Relaxed structures from a DFT study of these cases:
- a 2-atom Fe cluster on bare β-Si3N4(0001)
- a single Fe adatom on bare β-Si3N4(0001)
- a 3-atom Fe cluster on bare β-Si3N4(0001)
- a 4-atom Fe cluster on bare β-Si3N4(0001)
- a 5-atom Fe cluster on bare β-Si3N4(0001)
- a 6-atom Fe cluster on bare β-Si3N4(0001)

They can include metastable forms and reference structures, such as a clean host or a free molecule. Learned potentials proposed many of the starting structures, and made any amorphous part.

A slab (Fe5H18N60Si45, net moment 16 μB), relaxed in r2SCAN+rVV10 with the first 60 atoms held:
128
Lattice="13.1581 0 0 -6.5791 11.3953 0 0 0 25.8" pbc="T T F"
H 10.907 0.976 2
H 6.859 1.36 2
H 1.971 1.461 2
H 4.328 4.775 2
H 0.28 5.159 2
H 8.55 5.26 2
H -2.251 8.573 2
H 6.859 8.957 2
H 1.971 9.058 2
H 4.547 1.866 2.36
H -0.658 2.726 2.36
H 9.269 3.005 2.36
H -2.032 5.664 2.36
H 5.922 6.525 2.36
H 2.69 6.803 2.36
H 4.547 9.463 2.36
H -0.657 10.323 2.36
H -3.889 10.601 2.36
N 8.772 0 3.197
Si 10.487 0.212 3.197
Si 7.731 1.379 3.197
Si 1.52 2.207 3.197
N -0.204 2.392 3.197
N 4.609 2.426 3.197
N 8.752 2.779 3.197
N 2.193 3.798 3.197
Si 3.908 4.011 3.197
Si 1.152 5.177 3.197
Si 8.099 6.006 3.197
N -1.97 6.225 3.197
N 6.376 6.19 3.197
N 2.173 6.577 3.197
N -4.386 7.597 3.197
Si -2.672 7.809 3.197
Si 7.731 8.975 3.197
Si 1.52 9.804 3.197
N -0.204 9.989 3.197
N 4.609 10.023 3.197
N -4.406 10.375 3.197
N 4.386 0 4.649
N 10.985 1.02 4.649
N 1.97 1.372 4.649
N 6.782 1.406 4.649
Si 5.059 1.591 4.649
Si -1.152 2.42 4.649
Si 9.251 3.586 4.649
N -2.193 3.798 4.649
N 4.406 4.818 4.649
N 0.203 5.205 4.649
N 8.549 5.171 4.649
Si -1.52 5.39 4.649
Si 5.427 6.218 4.649
Si 2.672 7.384 4.649
N 4.386 7.597 4.649
N -2.173 8.617 4.649
N 1.97 8.969 4.649
N 6.782 9.003 4.649
Si 5.059 9.188 4.649
Si -1.152 10.017 4.649
Si -3.908 11.183 4.649
N 8.785 0.017 6.124
Si 10.515 0.213 6.123
Si 7.759 1.416 6.072
Si 1.473 2.195 6.117
N -0.244 2.388 6.116
N 4.66 2.408 6.121
N 8.731 2.84 6.125
N 2.191 3.794 6.133
Si 3.912 3.972 6.071
Si 1.148 5.193 6.086
Si 8.067 6.011 6.074
N -1.944 6.207 6.101
N 6.337 6.161 6.112
N 2.154 6.618 6.114
N 8.752 7.592 6.107
Si -2.677 7.762 6.061
Si 7.751 9.011 6.109
Si 1.531 9.826 6.067
N -0.189 9.985 6.074
N 4.604 10.007 6.092
N -4.375 10.4 6.105
N -2.232 8.635 7.452
Si 5.106 9.191 7.542
Si -1.157 9.956 7.497
N 4.435 -0.001 7.629
N 10.963 0.986 7.598
N 6.848 1.319 7.556
N 1.97 1.389 7.562
Si 5.133 1.606 7.639
Si -1.209 2.451 7.611
N 10.93 3.847 7.602
N 4.344 4.783 7.56
N 0.219 5.149 7.561
N 8.497 5.251 7.582
Si 5.386 6.164 7.586
Si 2.619 7.405 7.635
N 4.374 7.584 7.609
N 1.94 9.032 7.577
N 6.839 9.092 7.56
Si -3.884 11.227 7.563
Si 9.222 3.651 7.66
Si -1.531 5.442 7.668
Si 8.008 1.462 8.802
Si 3.833 3.722 8.805
Si 1.398 5.195 8.784
Si 7.925 6.294 8.794
Si 1.31 10.022 8.808
Si -2.689 7.799 8.93
N -0.236 2.464 8.992
N -2.004 6.317 9.005
N 6.289 6.316 9.042
N 2.211 6.574 9.037
N 4.509 9.859 8.999
N -0.323 9.989 9.041
Si 10.648 0.142 9.148
Si 1.415 2.067 9.127
N 4.679 2.378 9.056
N 8.755 2.85 9.062
N -4.153 10.371 9.053
N -4.43 7.695 9.249
Si 7.667 9.181 9.186
N 8.77 0.001 9.297
N 2.192 3.751 9.268
Fe 5.149 7.903 9.741
Fe -2.256 10.245 9.661
Fe 5.941 10.242 10.306
Fe 12.422 1.252 10.411
Fe 1.359 0.054 10.458

A slab (Fe5H18N60Si45, net moment 16 μB), relaxed in r2SCAN+rVV10 with the first 60 atoms held:
128
Lattice="13.1581 0 0 -6.5791 11.3953 0 0 0 25.8" pbc="T T F"
H 10.907 0.976 2
H 6.859 1.36 2
H 1.971 1.461 2
H 4.328 4.775 2
H 0.28 5.159 2
H 8.55 5.26 2
H -2.251 8.573 2
H 6.859 8.957 2
H 1.971 9.058 2
H 4.547 1.866 2.36
H -0.658 2.726 2.36
H 9.269 3.005 2.36
H -2.032 5.664 2.36
H 5.922 6.525 2.36
H 2.69 6.803 2.36
H 4.547 9.463 2.36
H -0.657 10.323 2.36
H -3.889 10.601 2.36
N 8.772 0 3.197
Si 10.487 0.212 3.197
Si 7.731 1.379 3.197
Si 1.52 2.207 3.197
N -0.204 2.392 3.197
N 4.609 2.426 3.197
N 8.752 2.779 3.197
N 2.193 3.798 3.197
Si 3.908 4.011 3.197
Si 1.152 5.177 3.197
Si 8.099 6.006 3.197
N -1.97 6.225 3.197
N 6.376 6.19 3.197
N 2.173 6.577 3.197
N -4.386 7.597 3.197
Si -2.672 7.809 3.197
Si 7.731 8.975 3.197
Si 1.52 9.804 3.197
N -0.204 9.989 3.197
N 4.609 10.023 3.197
N -4.406 10.375 3.197
N 4.386 0 4.649
N 10.985 1.02 4.649
N 1.97 1.372 4.649
N 6.782 1.406 4.649
Si 5.059 1.591 4.649
Si -1.152 2.42 4.649
Si 9.251 3.586 4.649
N -2.193 3.798 4.649
N 4.406 4.818 4.649
N 0.203 5.205 4.649
N 8.549 5.171 4.649
Si -1.52 5.39 4.649
Si 5.427 6.218 4.649
Si 2.672 7.384 4.649
N 4.386 7.597 4.649
N -2.173 8.617 4.649
N 1.97 8.969 4.649
N 6.782 9.003 4.649
Si 5.059 9.188 4.649
Si -1.152 10.017 4.649
Si -3.908 11.183 4.649
Si 10.489 0.191 6.065
Si 7.73 1.399 6.081
Si 1.492 2.208 6.075
N -0.236 2.364 6.111
N 4.645 2.415 6.105
N 8.723 2.824 6.115
N 2.182 3.795 6.114
Si 3.91 3.971 6.083
Si 1.154 5.184 6.107
Si 8.113 6.022 6.074
N -1.967 6.205 6.106
N 6.387 6.19 6.078
N 2.183 6.587 6.084
N -4.376 7.614 6.136
Si -2.638 7.803 6.121
Si 7.763 9.015 6.071
Si 1.481 9.799 6.104
N -0.232 9.979 6.112
N 4.654 10.012 6.124
N -4.413 10.427 6.121
N 2.195 11.392 6.131
N 10.937 1 7.541
N 6.792 1.312 7.544
N 2.009 1.444 7.543
N 4.362 4.834 7.498
Si 5.435 6.154 7.512
Si 2.686 7.407 7.513
N 1.99 8.98 7.538
N 4.388 0.03 7.618
Si -1.162 2.407 7.635
Si 9.219 3.601 7.648
N 10.939 3.776 7.576
N 0.228 5.215 7.566
N 8.524 5.238 7.588
Si -1.517 5.348 7.582
N 4.425 7.599 7.625
N -2.211 8.626 7.575
N 6.835 8.957 7.563
Si 5.125 9.198 7.609
Si -1.176 10.039 7.608
Si -3.902 11.238 7.646
Si 5.053 1.637 7.664
Si 10.385 0.021 8.781
Si 7.934 1.417 8.782
Si 1.355 2.406 8.785
Si 7.89 6.234 8.81
Si -5.15 9.077 8.804
N 2.392 6.466 8.924
N -0.239 2.37 9.028
N 4.635 2.497 9.022
N 8.755 2.776 9.035
Si 3.923 3.97 8.991
N -2.022 6.168 8.977
N 6.257 6.25 9.043
N -0.183 9.97 9.002
Si 1.136 5.258 9.089
Si -2.532 7.784 9.098
Si 1.49 9.651 9.114
N 4.607 9.999 9.053
N -4.387 10.455 9.058
N 2.166 3.816 9.253
N -4.386 7.617 9.291
N 2.18 11.37 9.263
Fe 4.255 6.641 9.704
Fe -0.665 6.404 10.299
Fe 1.599 7.558 10.339
Fe -0.676 8.76 10.384
Fe 3.565 8.884 10.351

A slab (Fe5H18N60Si45, net moment 18 μB), relaxed in r2SCAN+rVV10 with the first 60 atoms held:
128
Lattice="13.1581 0 0 -6.5791 11.3953 0 0 0 25.8" pbc="T T F"
H 10.907 0.976 2
H 6.859 1.36 2
H 1.971 1.461 2
H 4.328 4.775 2
H 0.28 5.159 2
H 8.55 5.26 2
H -2.251 8.573 2
H 6.859 8.957 2
H 1.971 9.058 2
H 4.547 1.866 2.36
H -0.658 2.726 2.36
H 9.269 3.005 2.36
H -2.032 5.664 2.36
H 5.922 6.525 2.36
H 2.69 6.803 2.36
H 4.547 9.463 2.36
H -0.657 10.323 2.36
H -3.889 10.601 2.36
N 8.772 0 3.197
Si 10.487 0.212 3.197
Si 7.731 1.379 3.197
Si 1.52 2.207 3.197
N -0.204 2.392 3.197
N 4.609 2.426 3.197
N 8.752 2.779 3.197
N 2.193 3.798 3.197
Si 3.908 4.011 3.197
Si 1.152 5.177 3.197
Si 8.099 6.006 3.197
N -1.97 6.225 3.197
N 6.376 6.19 3.197
N 2.173 6.577 3.197
N -4.386 7.597 3.197
Si -2.672 7.809 3.197
Si 7.731 8.975 3.197
Si 1.52 9.804 3.197
N -0.204 9.989 3.197
N 4.609 10.023 3.197
N -4.406 10.375 3.197
N 4.386 0 4.649
N 10.985 1.02 4.649
N 1.97 1.372 4.649
N 6.782 1.406 4.649
Si 5.059 1.591 4.649
Si -1.152 2.42 4.649
Si 9.251 3.586 4.649
N -2.193 3.798 4.649
N 4.406 4.818 4.649
N 0.203 5.205 4.649
N 8.549 5.171 4.649
Si -1.52 5.39 4.649
Si 5.427 6.218 4.649
Si 2.672 7.384 4.649
N 4.386 7.597 4.649
N -2.173 8.617 4.649
N 1.97 8.969 4.649
N 6.782 9.003 4.649
Si 5.059 9.188 4.649
Si -1.152 10.017 4.649
Si -3.908 11.183 4.649
N 8.761 0.006 6.129
Si 10.495 0.175 6.095
Si 7.739 1.399 6.082
Si 1.516 2.206 6.107
N -0.211 2.391 6.075
N 4.667 2.418 6.117
N 8.732 2.828 6.116
N 2.199 3.79 6.112
Si 3.918 3.984 6.076
Si 1.172 5.197 6.101
Si 8.046 6.02 6.066
N 6.333 6.147 6.123
N -1.969 6.225 6.102
N 2.15 6.617 6.105
N 8.759 7.6 6.135
Si -2.682 7.807 6.065
Si 7.727 9.016 6.113
Si 1.503 9.793 6.08
N -0.224 9.956 6.111
N 4.619 9.998 6.103
N -4.387 10.397 6.11
N 10.952 1.012 7.526
Si -1.177 2.392 7.489
N 4.294 4.81 7.549
N 0.206 5.137 7.525
N -2.241 8.632 7.548
N 2.054 9.031 7.545
N 4.431 0.023 7.588
N 1.936 1.392 7.572
N 6.867 1.433 7.603
Si 9.206 3.652 7.583
N 10.941 3.814 7.616
N 8.564 5.254 7.561
Si -1.471 5.401 7.556
Si 5.362 6.174 7.645
N 4.355 7.564 7.594
N 6.787 8.969 7.551
Si 5.046 9.129 7.581
Si -1.135 10.02 7.64
Si -3.865 11.224 7.585
Si 5.098 1.622 7.665
Si 2.63 7.352 7.662
Si 8.046 1.455 8.822
Si 3.743 3.768 8.786
Si 7.854 6.207 8.793
Si -2.831 7.633 8.761
Si 1.406 10 8.773
N 4.607 2.429 9.041
N -0.318 2.458 8.957
N -1.996 6.23 9.014
N 2.115 6.553 9.02
N -0.184 10.008 9.022
N 4.614 9.991 8.986
N -4.339 10.369 8.976
Si 10.672 0.209 9.09
Si 1.39 2.131 9.094
N 8.922 2.831 9.073
Si 1.131 5.234 9.054
N 6.283 6.16 9.058
Si 7.65 9.133 9.077
N 8.846 0.024 9.275
N 2.112 3.749 9.261
N 8.71 7.619 9.277
Fe 10.948 3.181 9.761
Fe 1.382 0.007 10.34
Fe -0.708 1.236 10.416
Fe -0.974 5.296 10.372
Fe 5.894 10.153 10.389

A slab (Fe5H18N60Si45, net moment 16 μB), relaxed in r2SCAN+rVV10 with the first 60 atoms held:
128
Lattice="13.1581 0 0 -6.5791 11.3953 0 0 0 25.8" pbc="T T F"
H 10.907 0.976 2
H 6.859 1.36 2
H 1.971 1.461 2
H 4.328 4.775 2
H 0.28 5.159 2
H 8.55 5.26 2
H -2.251 8.573 2
H 6.859 8.957 2
H 1.971 9.058 2
H 4.547 1.866 2.36
H -0.658 2.726 2.36
H 9.269 3.005 2.36
H -2.032 5.664 2.36
H 5.922 6.525 2.36
H 2.69 6.803 2.36
H 4.547 9.463 2.36
H -0.657 10.323 2.36
H -3.889 10.601 2.36
N 8.772 0 3.197
Si 10.487 0.212 3.197
Si 7.731 1.379 3.197
Si 1.52 2.207 3.197
N -0.204 2.392 3.197
N 4.609 2.426 3.197
N 8.752 2.779 3.197
N 2.193 3.798 3.197
Si 3.908 4.011 3.197
Si 1.152 5.177 3.197
Si 8.099 6.006 3.197
N -1.97 6.225 3.197
N 6.376 6.19 3.197
N 2.173 6.577 3.197
N -4.386 7.597 3.197
Si -2.672 7.809 3.197
Si 7.731 8.975 3.197
Si 1.52 9.804 3.197
N -0.204 9.989 3.197
N 4.609 10.023 3.197
N -4.406 10.375 3.197
N 4.386 0 4.649
N 10.985 1.02 4.649
N 1.97 1.372 4.649
N 6.782 1.406 4.649
Si 5.059 1.591 4.649
Si -1.152 2.42 4.649
Si 9.251 3.586 4.649
N -2.193 3.798 4.649
N 4.406 4.818 4.649
N 0.203 5.205 4.649
N 8.549 5.171 4.649
Si -1.52 5.39 4.649
Si 5.427 6.218 4.649
Si 2.672 7.384 4.649
N 4.386 7.597 4.649
N -2.173 8.617 4.649
N 1.97 8.969 4.649
N 6.782 9.003 4.649
Si 5.059 9.188 4.649
Si -1.152 10.017 4.649
Si -3.908 11.183 4.649
N 8.777 0.016 6.134
Si 10.505 0.195 6.106
Si 7.748 1.413 6.076
Si 1.495 2.2 6.106
N -0.223 2.399 6.096
N 4.653 2.409 6.118
N 8.745 2.826 6.118
N 2.204 3.786 6.134
Si 3.928 3.978 6.076
Si 1.164 5.185 6.073
Si 8.06 6.004 6.076
N -1.926 6.232 6.107
N 6.338 6.16 6.118
N 2.145 6.611 6.107
N 8.756 7.593 6.133
Si -2.671 7.795 6.073
Si 7.737 9 6.106
Si 1.507 9.812 6.073
N -0.219 9.947 6.107
N 4.614 10.003 6.097
N -4.391 10.389 6.096
N 0.224 5.091 7.542
N -2.282 8.655 7.541
N 2.057 9.044 7.541
N 11.039 0.987 7.56
N 1.912 1.34 7.56
N 6.831 1.349 7.556
Si 5.105 1.584 7.64
Si -1.191 2.48 7.564
Si 9.233 3.63 7.64
N -2.213 3.839 7.586
N 4.33 4.804 7.556
N 8.573 5.242 7.556
Si -1.498 5.414 7.632
Si 5.398 6.182 7.641
Si 2.639 7.392 7.632
N 4.361 7.56 7.587
Si 5.028 9.126 7.565
N 6.784 9.065 7.56
Si -1.142 9.986 7.632
Si -3.838 11.186 7.564
N -2.149 11.393 7.585
Fe -0.002 0.009 8.361
Si 7.984 1.449 8.8
Si 3.84 3.756 8.8
Si 1.389 5.211 8.772
Si 7.91 6.191 8.801
Si -2.762 7.587 8.771
Si 1.371 9.993 8.772
N -0.21 2.34 8.946
N 4.655 10.044 8.947
N -4.444 10.404 8.947
N 4.617 2.374 9.039
N 8.792 2.813 9.04
N -1.938 6.234 9.025
N 6.325 6.207 9.04
N 2.15 6.6 9.025
N -0.212 9.957 9.025
Si 10.593 0.229 9.154
Si 1.479 2.106 9.155
Si 7.664 9.062 9.153
N 8.795 0.008 9.268
N 2.187 3.774 9.27
N 8.753 7.613 9.268
Fe 1.437 0.072 10.408
Fe 12.372 1.21 10.412
Fe 5.923 10.112 10.411
Fe 0.003 0.002 12.305

A slab (Fe5H18N60Si45, net moment 16 μB), relaxed in PBEsol with the first 60 atoms held:
128
Lattice="13.1581 0 0 -6.5791 11.3953 0 0 0 25.8" pbc="T T F"
H 10.907 0.976 2
H 6.859 1.36 2
H 1.971 1.461 2
H 4.328 4.775 2
H 0.28 5.159 2
H 8.55 5.26 2
H -2.251 8.573 2
H 6.859 8.957 2
H 1.971 9.058 2
H 4.547 1.866 2.36
H -0.658 2.726 2.36
H 9.269 3.005 2.36
H -2.032 5.664 2.36
H 5.922 6.525 2.36
H 2.69 6.803 2.36
H 4.547 9.463 2.36
H -0.657 10.323 2.36
H -3.889 10.601 2.36
N 8.772 0 3.197
Si 10.487 0.212 3.197
Si 7.731 1.379 3.197
Si 1.52 2.207 3.197
N -0.204 2.392 3.197
N 4.609 2.426 3.197
N 8.752 2.779 3.197
N 2.193 3.798 3.197
Si 3.908 4.011 3.197
Si 1.152 5.177 3.197
Si 8.099 6.006 3.197
N -1.97 6.225 3.197
N 6.376 6.19 3.197
N 2.173 6.577 3.197
N -4.386 7.597 3.197
Si -2.672 7.809 3.197
Si 7.731 8.975 3.197
Si 1.52 9.804 3.197
N -0.204 9.989 3.197
N 4.609 10.023 3.197
N -4.406 10.375 3.197
N 4.386 0 4.649
N 10.985 1.02 4.649
N 1.97 1.372 4.649
N 6.782 1.406 4.649
Si 5.059 1.591 4.649
Si -1.152 2.42 4.649
Si 9.251 3.586 4.649
N -2.193 3.798 4.649
N 4.406 4.818 4.649
N 0.203 5.205 4.649
N 8.549 5.171 4.649
Si -1.52 5.39 4.649
Si 5.427 6.218 4.649
Si 2.672 7.384 4.649
N 4.386 7.597 4.649
N -2.173 8.617 4.649
N 1.97 8.969 4.649
N 6.782 9.003 4.649
Si 5.059 9.188 4.649
Si -1.152 10.017 4.649
Si -3.908 11.183 4.649
Si 10.492 0.196 6.079
Si 7.722 1.399 6.093
Si 1.49 2.204 6.084
N -0.24 2.359 6.12
N 4.644 2.418 6.109
N 8.721 2.824 6.122
N 2.178 3.793 6.121
Si 3.904 3.972 6.08
Si 1.151 5.183 6.112
Si 8.126 6.018 6.084
N -1.97 6.205 6.114
N 6.4 6.191 6.075
N 2.182 6.585 6.09
N -4.373 7.615 6.149
Si -2.635 7.81 6.13
Si 7.761 9.014 6.079
Si 1.483 9.798 6.112
N -0.232 9.985 6.117
N 4.657 10.013 6.13
N -4.416 10.43 6.13
N 8.774 -0.001 6.151
N 4.358 4.848 7.485
Si 5.448 6.156 7.506
Si 2.688 7.403 7.527
N 4.384 0.048 7.636
N 10.946 0.988 7.569
N 6.776 1.312 7.557
N 2.013 1.448 7.556
N 10.938 3.773 7.588
N 0.229 5.219 7.574
N 8.523 5.23 7.606
Si -1.519 5.349 7.595
N 4.432 7.596 7.622
N -2.213 8.64 7.582
N 6.838 8.949 7.578
N 1.989 8.977 7.552
Si 5.125 9.201 7.618
Si -1.176 10.055 7.62
Si 5.037 1.663 7.683
Si -1.156 2.406 7.655
Si 9.216 3.587 7.662
Si -3.905 11.235 7.661
Si 7.932 1.393 8.794
Si 1.365 2.426 8.799
Si 7.897 6.245 8.828
Si -5.127 9.07 8.814
Si 3.784 11.394 8.805
N 4.611 2.54 9.041
Si 3.909 4.032 9
N -1.995 6.175 9.004
N 2.421 6.458 8.956
N -0.203 9.964 9.026
N -0.235 2.398 9.058
N 8.772 2.75 9.057
Si 1.115 5.272 9.111
N 6.247 6.243 9.067
Si -2.483 7.811 9.127
Si 1.47 9.619 9.141
N 4.582 9.962 9.077
N -4.38 10.463 9.089
N 2.163 3.84 9.297
N -4.362 7.617 9.327
N 2.158 11.34 9.305
Fe 4.303 6.575 9.631
Fe -0.656 6.42 10.318
Fe 1.589 7.538 10.315
Fe 3.577 8.737 10.278
Fe -0.599 8.707 10.389

A slab (Fe5H18N60Si45, net moment 16 μB), relaxed in rev-vdW-DF2 with the first 60 atoms held:
128
Lattice="13.1581 0 0 -6.5791 11.3953 0 0 0 25.8" pbc="T T F"
H 10.907 0.976 2
H 6.859 1.36 2
H 1.971 1.461 2
H 4.328 4.775 2
H 0.28 5.159 2
H 8.55 5.26 2
H -2.251 8.573 2
H 6.859 8.957 2
H 1.971 9.058 2
H 4.547 1.866 2.36
H -0.658 2.726 2.36
H 9.269 3.005 2.36
H -2.032 5.664 2.36
H 5.922 6.525 2.36
H 2.69 6.803 2.36
H 4.547 9.463 2.36
H -0.657 10.323 2.36
H -3.889 10.601 2.36
N 8.772 0 3.197
Si 10.487 0.212 3.197
Si 7.731 1.379 3.197
Si 1.52 2.207 3.197
N -0.204 2.392 3.197
N 4.609 2.426 3.197
N 8.752 2.779 3.197
N 2.193 3.798 3.197
Si 3.908 4.011 3.197
Si 1.152 5.177 3.197
Si 8.099 6.006 3.197
N -1.97 6.225 3.197
N 6.376 6.19 3.197
N 2.173 6.577 3.197
N -4.386 7.597 3.197
Si -2.672 7.809 3.197
Si 7.731 8.975 3.197
Si 1.52 9.804 3.197
N -0.204 9.989 3.197
N 4.609 10.023 3.197
N -4.406 10.375 3.197
N 4.386 0 4.649
N 10.985 1.02 4.649
N 1.97 1.372 4.649
N 6.782 1.406 4.649
Si 5.059 1.591 4.649
Si -1.152 2.42 4.649
Si 9.251 3.586 4.649
N -2.193 3.798 4.649
N 4.406 4.818 4.649
N 0.203 5.205 4.649
N 8.549 5.171 4.649
Si -1.52 5.39 4.649
Si 5.427 6.218 4.649
Si 2.672 7.384 4.649
N 4.386 7.597 4.649
N -2.173 8.617 4.649
N 1.97 8.969 4.649
N 6.782 9.003 4.649
Si 5.059 9.188 4.649
Si -1.152 10.017 4.649
Si -3.908 11.183 4.649
Si 10.492 0.194 6.084
Si 7.724 1.399 6.098
Si 1.49 2.204 6.09
N -0.241 2.361 6.126
N 4.646 2.417 6.116
N 8.722 2.825 6.128
N 2.178 3.794 6.125
Si 3.906 3.973 6.088
Si 1.149 5.185 6.12
Si 8.122 6.019 6.088
N -1.966 6.204 6.12
N 6.394 6.189 6.084
N 2.182 6.589 6.097
Si -2.634 7.809 6.136
Si 7.759 9.015 6.086
Si 1.483 9.795 6.119
N -0.234 9.982 6.123
N 4.655 10.011 6.135
N -4.416 10.432 6.135
N 2.194 11.393 6.149
N -4.374 7.615 6.151
N 4.359 4.837 7.506
Si 5.443 6.151 7.521
Si 2.685 7.402 7.54
N 4.385 0.043 7.641
N 10.942 0.988 7.576
N 6.785 1.319 7.569
N 2.009 1.45 7.567
N 10.941 3.775 7.598
N 0.232 5.223 7.59
N 8.523 5.234 7.613
Si -1.517 5.354 7.609
N 4.431 7.595 7.635
N -2.21 8.633 7.596
N 1.987 8.979 7.567
N 6.838 8.957 7.589
Si 5.123 9.201 7.63
Si -1.175 10.048 7.631
Si 5.046 1.657 7.692
Si -1.158 2.402 7.663
Si 9.217 3.594 7.672
Si -3.907 11.238 7.669
Si 10.384 0.016 8.839
Si 7.922 1.41 8.829
Si 1.361 2.405 8.832
Si -5.151 9.078 8.85
Si 7.904 6.225 8.861
Si 3.917 4.013 9.028
N -2 6.174 9.022
N 2.41 6.471 8.977
N -0.203 9.968 9.044
N -0.243 2.379 9.075
N 4.62 2.52 9.063
N 8.769 2.767 9.076
Si 1.117 5.273 9.134
N 6.253 6.239 9.079
Si -2.495 7.809 9.146
N 4.586 9.966 9.095
N -4.379 10.464 9.103
Si 1.472 9.636 9.156
N 2.163 3.83 9.307
N -4.373 7.619 9.341
N 2.167 11.354 9.317
Fe 4.308 6.582 9.694
Fe -0.663 6.41 10.37
Fe 1.607 7.566 10.371
Fe -0.629 8.725 10.444
Fe 3.609 8.766 10.386

A slab (Fe5H18N60Si45, net moment 16 μB), relaxed in PBEsol with the first 60 atoms held:
128
Lattice="13.1581 0 0 -6.5791 11.3953 0 0 0 25.8" pbc="T T F"
H 10.907 0.976 2
H 6.859 1.36 2
H 1.971 1.461 2
H 4.328 4.775 2
H 0.28 5.159 2
H 8.55 5.26 2
H -2.251 8.573 2
H 6.859 8.957 2
H 1.971 9.058 2
H 4.547 1.866 2.36
H -0.658 2.726 2.36
H 9.269 3.005 2.36
H -2.032 5.664 2.36
H 5.922 6.525 2.36
H 2.69 6.803 2.36
H 4.547 9.463 2.36
H -0.657 10.323 2.36
H -3.889 10.601 2.36
N 8.772 0 3.197
Si 10.487 0.212 3.197
Si 7.731 1.379 3.197
Si 1.52 2.207 3.197
N -0.204 2.392 3.197
N 4.609 2.426 3.197
N 8.752 2.779 3.197
N 2.193 3.798 3.197
Si 3.908 4.011 3.197
Si 1.152 5.177 3.197
Si 8.099 6.006 3.197
N -1.97 6.225 3.197
N 6.376 6.19 3.197
N 2.173 6.577 3.197
N -4.386 7.597 3.197
Si -2.672 7.809 3.197
Si 7.731 8.975 3.197
Si 1.52 9.804 3.197
N -0.204 9.989 3.197
N 4.609 10.023 3.197
N -4.406 10.375 3.197
N 4.386 0 4.649
N 10.985 1.02 4.649
N 1.97 1.372 4.649
N 6.782 1.406 4.649
Si 5.059 1.591 4.649
Si -1.152 2.42 4.649
Si 9.251 3.586 4.649
N -2.193 3.798 4.649
N 4.406 4.818 4.649
N 0.203 5.205 4.649
N 8.549 5.171 4.649
Si -1.52 5.39 4.649
Si 5.427 6.218 4.649
Si 2.672 7.384 4.649
N 4.386 7.597 4.649
N -2.173 8.617 4.649
N 1.97 8.969 4.649
N 6.782 9.003 4.649
Si 5.059 9.188 4.649
Si -1.152 10.017 4.649
Si -3.908 11.183 4.649
N 8.774 0.018 6.147
Si 10.504 0.201 6.113
Si 7.742 1.413 6.086
Si 1.501 2.198 6.113
N -0.219 2.398 6.1
N 4.655 2.41 6.125
N 8.744 2.827 6.126
N 2.207 3.788 6.147
Si 3.931 3.984 6.086
Si 1.161 5.182 6.081
Si 8.063 5.999 6.086
N -1.925 6.234 6.113
N 6.338 6.159 6.126
N 2.143 6.612 6.113
N 8.756 7.59 6.146
Si -2.672 7.799 6.081
Si 7.732 8.995 6.113
Si 1.511 9.81 6.081
N -0.218 9.945 6.113
N 4.613 10.007 6.101
N -4.394 10.386 6.1
N 11.028 0.997 7.569
N 1.927 1.346 7.569
N 6.824 1.347 7.57
Si -1.18 2.475 7.571
N -2.208 3.836 7.603
N 4.333 4.813 7.569
N 0.217 5.081 7.551
N 8.58 5.237 7.57
Si -1.506 5.419 7.642
Si 2.64 7.383 7.642
N 4.361 7.566 7.602
N -2.288 8.667 7.551
N 2.07 9.043 7.551
N 6.781 9.05 7.569
Si 5.028 9.136 7.571
Si -1.135 9.99 7.642
Si -3.847 11.18 7.571
N -2.153 11.39 7.601
Si 5.092 1.588 7.654
Si 9.237 3.617 7.654
Si 5.407 6.191 7.654
Fe 0.001 0.013 8.439
Si 7.989 1.436 8.813
Si 3.828 3.759 8.813
Si 1.391 5.207 8.781
Si 7.918 6.201 8.813
Si -2.767 7.589 8.781
Si 1.374 9.996 8.781
N -0.201 2.29 8.963
N 4.693 10.073 8.963
N -4.49 10.422 8.963
N 4.599 2.365 9.067
N 8.81 2.801 9.067
N -1.94 6.231 9.05
N 6.326 6.227 9.068
N 2.153 6.601 9.05
N -0.214 9.96 9.05
Si 10.601 0.256 9.178
Si 1.502 2.085 9.18
Si 7.634 9.055 9.177
N 8.804 0.001 9.305
N 2.177 3.77 9.305
N 8.754 7.625 9.305
Fe 1.463 0.089 10.427
Fe 12.337 1.227 10.432
Fe 5.924 10.089 10.43
Fe 0.002 0.012 12.208
